{"compound": "K on Ti's site in amorphous Ti38B25N37", "system": "mean over sites", "method": "DFT-r2SCAN", "remark": "not checked against measurements; a learned potential made the glass; only 1 site gave a value; sites were chosen for an easy hop of the host's atom", "E_m (hop into adjacent Ti vacancy) [eV]": 0.20}
{"compound": "clean Ag(111) single-crystal surface", "system": "ordered monolayer of the sulfonic acid C6H6O3S (R-SO3H → RSO3* + ½ H2, R = phenyl), coverage 4.63 molecules nm⁻², 2 per surface cell", "method": "BEEF-vdW on rev-vdW-DF2 geometries", "remark": "not checked against measurements", "ΔE_rxn per molecule (vs uncoated surface + gas, negative if favourable) [eV]": -0.83, "work function of the bare surface [eV]": 4.65}
{"compound": "barium-doped Hf₀.₅Zr₀.₅O₂, monoclinic P21/c polymorph, 3.12% cation-site substitution, 1.56% of O sites vacant as compensation", "system": "ε_xx = ε_yy = 0% referred to the polar phase's (001) plane, this phase's own lowest-energy orientation, one SQS realization, Zr₁₆Hf₁₅BaO₆₃", "method": "HSE06 on r²SCAN+rVV10 geometries", "remark": "not checked against measurements", "highest occupied level relative to that of the polar Pca2_1 film, aligned at the anions [eV]": 0.01, "conduction-band-minimum shift from the polar Pca21 film's value, anion-aligned [eV]": 0.00}
{"compound": "α-cristobalite SiO₂(101) with a trimethylsiloxy grafting density of 2.4 nm⁻² and 2.4 OH groups per nm²", "system": "band of the rock of CH3 bonded to Si (mixed with the antisymmetric Si-C stretch of CH3 bonded to Si; the 3rd highest in wavenumber of 3 such; one mode per cell) at the reacting site after the step O-H* + HfCl4 → O-HfCl3* + HCl, A_cell = 1.6 nm²", "method": "rev-vdW-DF2", "remark": "such values missed their lab check in r2SCAN+rVV10; one of several forms of this termination; the product may have lower forms", "harmonic vibrational frequency [cm-1]": 693}